DFT results

crystal; system; functional; remark; impurity segregation energy with respect to the substitutional position in bulk Cu (negative = attractive) [eV]
fcc Cu symmetric tilt Σ5 (210)/[001] GB with Se solute; substituting on the most open Cu site, one solute atom per 0.86 nm²; r2SCAN; this method missed its lab check; -0.64